| Compound | Space group | Functional | Volume [Å³ per atom] |
|---|---|---|---|
| MnAu8In2 | C2/m | DFT (r2SCAN) | 18.1 |